compound, space group, system, method, remark, net magnetic moment μ [μB per atom]
UPdSb2, No. 129, biaxially strained by +2% in the (001) plane, HSE06, -, 0.00
CaCoF5, No. 12, -, AM05, -, 0.00
CoAuCu4, No. 47, -, LDA, -, 0.23
LiCoCl3, No. 36, -, r2SCAN+D3(BJ), -, 0.60
PtNi4, I4/m, +0.8% biaxial strain in the (001) plane, v2-sregTM, -, 0.62
Fe2Si (diiron silicide), No. 164, -, WC, -, 0.67
Co4Al3, No. 139, -, PBEsol, doubtful, 0.67
RePtS3Se, No. 156, -, LDA (VWN), -, 0.13
Mn2Nb5, No. 139, in the unit cell of Ta2Nb5, r²SCAN, -, 0.82
CuSc4MnSe8, No. 160, -, PBEsol, -, 0.29
SnReS4, No. 12, external pressure of 2 GPa, optB86b-vdW, -, 0.00
AlB2-type chromium diboride, -, uniaxially strained by -1% along [0001], rVV10, -, 0.00
Ca2RuBiO6, No. 12, -, LDA, -, 0.21
HgIrF6, R-3, -, optB86b-vdW, -, 0.13
Pr2Zr2O5S2, I4/mmm, at 10 GPa, HSE12, -, 0.36
Ti2FeAuCo2Al2, P-4m2, -, PBEsol, not the ground state, 0.15
BaAgCrTe3, No. 11, ferromagnetically ordered, r²SCAN, -, 0.50
CsKMoBr6, No. 216, -, LDA+U, -, 0.22
GdY2Ag3In3, No. 38, biaxially strained by -0.5% in the (001) plane, PBEsol, -, 0.79
Fe6PtNi2, P-3m1, -, r²SCAN, -, 2.11
Ti3Ni2In3, No. 189, in the unit cell of Ti3Rh2In3, PBEsol, -, 0.14
PbPr2Sc2O7, No. 139, -, r²SCAN, -, 0.33
Pu, Fm-3m, -, PBEsol, not the ground state, 4.35
ZrFeCo4, No. 216, biaxially strained by -1.2% in the (001) plane, GAM, -, 1.38